Computed values

half-Heusler yttrium platinum bismuthide(100) surface by r²SCAN+rVV10 -> surface energy 1.33 J/m2
Pt5Cu3Zn2 (space group R-3m) by r2SCAN -> density 15.80 g/cm³, energy above competing phases 7 meV/atom, cohesive energy 4.67 eV/atom, states at Fermi level 0.20 per eV per atom
ordered Sr0.25Ca0.75O (space group I4/mmm) by r2SCAN -> depth of the self-trapped hole's level 1.18 eV
TmScPt (space group Pnma) by r2SCAN -> formation energy -1.10 eV/atom
Ba2Ca2Bi2O (space group I4/mmm) by r²SCAN+rVV10 -> formation energy -1.81 eV/atom
La2CrH6 (space group Fm-3m) by r2SCAN -> formation energy -0.50 eV/atom
MoS2 with 10% WS2, doped with 10^20.5 cm⁻³ Nb, grown at 800 °C with anion share 1 and 10^−2 bar of hydrogen, annealed at 500 °C by r²SCAN (remark: hydrogen from H2 or its compound with the anion, whichever gives it the lower chemical potential; an upper limit) -> log10 of the compensating charge per cm³ 12
Sn defect in Al36Ga12N48 (+1% strain) by HSE (32% exact exchange) -> energy over the unstrained binaries 6 meV per cation
CuCr2O7 (copper dichromate) (space group Cmcm) by r²SCAN+U -> density 2.97 g/cm³, energy above competing phases 14 meV/atom
CeIr3 (space group Pm-3m), (111) surface by PBE -> surface energy 1.75 J/m2
MgPdCl4 (space group P-1) by r2SCAN -> density 3.39 g/cm³, energy above competing phases 117 meV/atom, cohesive energy 3.13 eV/atom
TiAs (titanium arsenide) (space group P63/mmc), (10-12) face by r2SCAN -> work function 3.59 eV